First-principles data

compound & space group & system & functional & remark & result \\
\hline
GaBP2 & R3m & +1.5% uniaxial strain along [1-100] & HSE03 & - & calculated bandgap energy 0.90 eV \\
SrTiGe & P4/nmm & - & AM05 & doubtful & net spin moment 0.00 Bohr magnetons per atom \\